crystal & symmetry & method & net magnetic moment [μB per atom] \\
\hline
CdO7Zn6 & R3 & DFT-HSE06 & 0.00 \\
O16TcTi7 & P21/m & DFT-r2SCAN & 0.00 \\
full-Heusler AlFe2Nb & - & DFT-r2SCAN & 0.00 \\
MgHg2S3 & Imm2 & r²SCAN+rVV10 & 0.00 \\
Pt2SbAs3 & P21 & r²SCAN+rVV10 & 0.00 \\
Cu2GeNbSiZr & I4mm & DFT-r2SCAN & 0.00 \\
C2HfMo & R-3m & DFT-r2SCAN & 0.00 \\
CoGe3Mn4 & P-31m & DFT-r2SCAN & 1.81 \\